DFT results

We ran GGA-PBEsol on CsSnBiI6 [P-31c, No. 163] and found that its ρ_calc is 4.387 g/cm^3, its mean NN distance is 3.165 Å, its cell parameter a is 7.963 Å, its cell length c is 16.84 Å and its average nearest-neighbor distance around I (CN = 2) is 3.113 Å. We ran r²SCAN on Cd2Si2As3P [C2] and found that its ρ_calc is 4.796 g/cm^3, its mean NN distance is 2.379 Å, its cell parameter a is 12.24 Å, its unit-cell parameter b is 5.881 Å, its cell length c is 5.842 Å and its β angle of the conventional unit cell is 117.9 deg.